When the reaction H2O* → OH* + H* on Ru(0001) precovered with 9.8 CO per nm² (1.02 nm² cell) is calculated with harmonic transition-state theory on RPBE//rev-vdW-DF2, the log10 of the forward rate constant in s⁻¹ (200 °C) is 0.1, the log10 of the forward rate constant in s⁻¹ (300 °C) is 2.4, the log10 of the forward rate constant in s⁻¹ (400 °C) is 4.0 and the log10 of the backward rate constant in s⁻¹ (300 °C, per site at unit coverages) is 2.9.

When the reaction SiCl4* → SiCl3* + Cl* on Si-terminated tetragonal MoSi2(112) precovered with 1.8 C6H6 per nm² (1.65 nm² cell) is calculated with harmonic transition-state theory on optB88-vdW//rev-vdW-DF2 (remark: the same calculation in rev-vdW-DF2 missed its lab check on clean surfaces' barriers; may be too fast, as any rise to the separated fragments isn't counted), the log10 of the forward rate constant in s⁻¹ (200 °C) is 5.2, the log10 of the forward rate constant in s⁻¹ (300 °C) is 6.4, the log10 of the forward rate constant in s⁻¹ (400 °C) is 7.3 and the log10 of the reaction probability per collision from the gas (300 °C, if the layer doesn't block it) is -3.4.

When the reaction SiH$_{2}$Cl$_{2}$* → SiHCl$_{2}$* + H* on Si-terminated IrSi(011) (axes b < a < c) precovered with 10.2 F per nm² (in-plane cell area 1.57 nm²) is calculated with harmonic transition-state theory on rev-vdW-DF2 (remark: this method missed its lab check on clean surfaces' barriers; the surface itself rearranges; the layer rearranges into a lower form than its reference; an adsorbed state may be short-lived; it may split as it lands; the layer has a lower arrangement that the search missed; counts from the reactant's rearranged layer; the search may have missed a lower arrangement of the layer; may include a further rebuilding of the surface), the log10 of the forward rate constant in s⁻¹ (200 °C) is 7.4, the log10 of the forward rate constant in s⁻¹ (300 °C) is 8.3 and the log10 of the forward rate constant in s⁻¹ (400 °C) is 8.9.

When the reaction Rh(acac)(cod)* + O* → Rh(cod)* + CH3C(O)2CHC(CH3)O* on Rh(211) (acac: acetylacetonate, cod: 1,5-cyclooctadiene) is calculated with harmonic transition-state theory on optB88-vdW//rev-vdW-DF2 (remark: the same calculation in rev-vdW-DF2 missed its lab check on barriers; the path may rise further; a lower path, on which other bonds change too, may exist; the barrier may be far too high, as the path may not begin at the reactant's lowest pose; only an estimate, as no saddle converged), the log10 of the forward rate constant in s⁻¹ (400 °C, per site at unit coverages) is -1.1 and the log10 of the backward rate constant in s⁻¹ (300 °C, per site at unit coverages) is -1.4.